Pt2CoGa (space group I4/mmm, No. 139) / r²SCAN / computed SOC-corrected band gap: 0.00 eV
Hf3Zr3In2 (space group Pmmm) / r²SCAN / computed SOC-corrected band gap: 0.00 eV
PaC (space group Fm-3m) / r²SCAN / computed SOC-corrected band gap: 0.00 eV
SrIr2Ge2 (space group I4/mmm, No. 139) / r²SCAN / computed SOC-corrected band gap: 0.00 eV
YbTaRu2 (space group P4/mmm) / r²SCAN / computed SOC-corrected band gap: 0.00 eV
Y6Ge2Te3Se (space group C2/m) / HSE / computed SOC-corrected band gap: 0.00 eV
Cs4SrPb3F12 (space group Im-3m) / r²SCAN / computed SOC-corrected band gap: 2.99 eV
HfPd4Zn3 (space group Pmma, No. 51) / r²SCAN / computed SOC-corrected band gap: 0.00 eV
BaSrAu2P2 (space group P-3m1) / HSE / computed SOC-corrected band gap: 0.00 eV
Y4GeSb2As (space group P2/m) / r²SCAN+rVV10 / computed SOC-corrected band gap: 0.00 eV
Ca2IrO4 (space group I41/acd, No. 142) / r²SCAN / computed SOC-corrected band gap: 0.00 eV
LaAu4Zn2Al (space group R-3m) / r²SCAN / computed SOC-corrected band gap: 0.00 eV
Ba2Pt4AgSn3 (space group P-4m2, No. 115) / r²SCAN / computed SOC-corrected band gap: 0.00 eV
HfAu2 (space group I4/mmm) / r²SCAN / computed SOC-corrected band gap: 0.00 eV
LiTa2H6 (space group C2/m, No. 12) / r²SCAN / computed SOC-corrected band gap: 0.00 eV
TiWAs2 (space group Imm2, No. 44) / r²SCAN / computed SOC-corrected band gap: 0.00 eV